r2SCAN+rVV10 predicts that WCl5 adsorbed on H-terminated Si(100)-(2×1) with one H per dimer atom (associative (non-dissociative) adsorption at 0.85 nm⁻²) has a shortest bond from adsorbate W to surface H of 1.92 Å and a largest change in W-Cl bond length on adsorption of 0.057 Å. PBE0-D3(BJ) predicts that gaseous BMe2(NHEt) has a B-C bond length (central atom to ligand) of 1.577 Å, a B-N bond length (central atom to ligand) of 1.399 Å, a q_IAO of the central B of 0.34 e and a Bader partial charge on the B centre of 2.06 e. ωB97M-V//ωB97X-D3(BJ) gives the gas-phase dissociative electron attachment e⁻ + GeH2(OMe) → GeH(OMe) + H⁻ (remark: not checked against measurements) a 0 K thermochemical limit for the reaction of 0.93 eV. transition-state theory on HSE06-D3(BJ)//r2SCAN+rVV10 gives the reaction O-H* + Ru(EtCp)2 → O-Ru(EtCp)* + EtCpH (Ru(EtCp)2 = bis(ethylcyclopentadienyl)ruthenium) at a full inhibitor layer of butanethiol (bound by BuSH + OH* → C4H9S* + H2O; 2.7 per nm²), less one molecule per cell, on amorphous TiO2 with 4.1 OH per nm² (1.46 nm² cell, gas at 10 Pa) (remark: not checked against measurements; one patch of a glass that a learned potential made; with estimated vibrations) a log10 of the surface reaction rate constant relative to the adsorbed state, k in s⁻¹, T = 250 °C of -9.6. transition-state theory on HSE06-D3(BJ)//r2SCAN+rVV10 gives the reaction [C2H3O2]* + Mo(C6H6)2 → [C2H3O2]Mo(C6H6)* + C6H6 at a full inhibitor layer of acetic acid (bound by AcOH + OH* → C2H3O2* + H2O; 5.4 per nm²) on amorphous Al2O3 with 7.2 OH per nm² (1.11 nm² cell, gas at 10 Pa) (remark: not checked against measurements; a structure isn't fully relaxed; from a constrained structure, not a true saddle; one patch of a glass that a learned potential made; the reference layer relaxed to a lower form; the slab has a lower form; with estimated vibrations) a log10 of the probability of reaction per gas-surface collision at 250 °C of -15.7. r2SCAN meta-GGA predicts that magnesium on the titanium site in tetragonal SrTiO3 (space group No. 140) (charge -2, atom: Ti with 6 O at 1.84 to 2.04 Å, 3.9 Å from the defect) has a Ti Bader charge q (ground state) of 2.27 e and a defect-induced change in the Bader charge on titanium of -0.02 e. transition-state theory on rev-vdW-DF2//r2SCAN+rVV10 predicts that the reaction MoCl5 → MoCl4* + Cl* at a full inhibitor layer of aniline (bound by aniline + OH* → C6H6N* + H2O; 3.9 per nm²) on amorphous Ta2O5 with 4.7 OH per nm² (1.27 nm² cell, gas at 10 Pa) (remark: not checked against measurements; from a constrained structure, not a true saddle; its electronic state is in doubt; one patch of a glass that a learned potential made; other bonds change too; the adsorbed precursor is ionized, so this holds only at about one per cell; the constraint may raise the top; the product can fall back, so it assumes a further step that takes 1 s; the slab has a lower form; with estimated vibrations) has a log10 of the net turnover frequency in s⁻¹ at 250 °C, neglecting competing reactions of -19.8, a log10 of the net turnover frequency in s⁻¹ at 400 °C, neglecting competing reactions of -18.3 and a log10 of the net turnover frequency in s⁻¹ at 550 °C, neglecting competing reactions of -17.4. CCSD(T)//ωB97X-D3(BJ) gives WOBr⁺ formation from gas-phase WO2Br (e⁻ + WO2Br → WOBr⁺ + O + 2e⁻) (remark: not checked against measurements; some of this molecule's thresholds have a large triples correction) a 0 K thermochemical limit for the reaction of 15.51 eV. r2SCAN meta-GGA gives a Ga atom (with a share of the trapped electrons; neighbours O at 1.80 and 1.93 Å; nearest metal In at 2.66 Å; 1.65 Å from the defect) at an O vacancy holding one H (charge -1; as H on metal; the missing O was bonded to 1 In and 2 Ga; nearest metals Ga at 1.6 Å, Ga at 1.8 Å, In at 2.3 Å, Zn at 3.2 Å and Zn at 3.2 Å) in low-density a-InGaZnO4 (ρ = 4.75 g/cm³) (remark: such values missed their lab check; a learned potential made the glass; metals trap two of the electrons, and in HSE06 such forms are almost never as stable as charge +1) a nuclear quadrupole coupling constant C_Q of ⁷¹Ga of 51.7 MHz and an EFG tensor asymmetry of 0.70. PBE0-D3(BJ)//ωB97X-D3(BJ) gives gaseous NiH(dmap) (name: (1-dimethylamino-2-propoxo)hydridonickel) (remark: the singlet is spin-contaminated, so the true gap may differ much) an Eel(S = 0) − Eel(S = 1) of 0.37 eV. vdW-DF2 predicts that SiH2 adsorbed on bare RuAl(110) (coverage 1.00 per nm², intact) (remark: the same calculation in r2SCAN+rVV10 missed its lab check; at best metastable, as a reacted form is lower in r2SCAN+rVV10) has a ΔE_ads (negative means binding) of -3.02 eV. r2SCAN-D4//ωB97X-D3(BJ) gives gaseous GaH(AsH3) (name: (arsine)hydridogallium) (remark: not checked against measurements) a VIE of 7.70 eV, an adiabatic ionization energy of 7.27 eV, an electron affinity (vertical) of 0.30 eV, an adiabatic electron affinity (EA_a) of 0.48 eV and an anion vertical electron detachment energy (VEDE) of 0.52 eV.